formula	case	method	remark	ΔBE(Zn 2p) relative to the Zn mean in the defect-free film [eV]
InGaZnO₄ (amorphous)	Zn atom (neighbours O at 1.91, 1.94 and 1.98 Å; H at 1.71 Å; nearest metal Zn at 2.87 Å; 1.71 Å from the defect) at interstitial H (charge -1; as H on metal; nearest metals Zn at 1.7 Å, In at 1.9 Å, Zn at 2.7 Å, In at 2.9 Å and Ga at 3.3 Å)	HSE06 ΔSCF on r2SCAN geometries	not checked against measurements; a learned potential made the glass; usually not the lowest form at this charge; includes a lasting rearrangement of the glass; without the cell's charged background, about 0.2 eV higher per unit of positive charge	0.15